Q: What does WC give for a (100)-oriented ordered In0.4Ga0.6P surface (Imm2) (4.0 Å thin film)?
A: The E_vac − E_CBM is 3.65 eV.

Q: What does HSE06@PBE give for a (110)-oriented film of HgS (ca. 10 Å thick)?
A: The E_vac − E_CBM is 4.79 eV.

Q: What does DFT (PBEsol) give for a (100)-oriented Mg3SSeTe surface (Imm2) (4.3 Å thin film) (remark: doubtful: the cells may differ in a second way, such as a distortion that only some of them made, so their differences needn't come from the stated change)?
A: The E_vac − E_CBM is 3.06 eV.

Task: estimate the DFT (PBEsol) result for a (11-20)-oriented ordered Ga0.5Al0.5Sb surface (R3m) (6.6 Å thin film).
Answer: E_vac − E_CBM 4.74 eV